transition-state theory on rev-vdW-DF2//r2SCAN+rVV10 (no better than guessing on published processes) gives the initial uptake of MoCl5 after the inhibitor N,N-dimethylaniline (100 Pa; a full layer wherever it stays) on clean Mo(110) surface versus an a-SiO2 surface with 4.1 OH groups per nm² (under 10 Pa of precursor) (remark: this method missed its lab check on sticking probabilities; first steps on ideal surfaces, not a film's selectivity; one patch of a glass that a learned potential made; the slab has a lower form; this approach missed its lab check on selectivity; uptake on Mo(110) may be too high; uptake on SiO2 may be too low) a log10 of the uptake rate on Mo(110) over that on SiO2 (250 °C) of 2.0.